Crystal	Symmetry	Theory	Result
BaNd2ZnO5	I4/mcm	r2SCAN	electronic permittivity by r2SCAN 4.44
Cs₂GaF₅	P4/mmm	HSE06	theoretical band gap 7.8 eV